DFT results

At the DFT-r2SCAN level, orthorhombic Ti₂AlSi₂ (space group Pmmn) shows a magnetic moment of 0.00 μ_B/atom.

At the r2SCAN+rVV10 level, orthorhombic CaSO₄ (010) grown on cubic CaO (100) shows a separation work of 0.530 J/m2, a shortest interatomic distance across the interface of 2.33 Å and a dipole-induced potential shift at the interface of 0.614 eV.